Computed values

At the r2SCAN level, YCoSi₂ in Cmcm shows a bulk modulus of 133 GPa.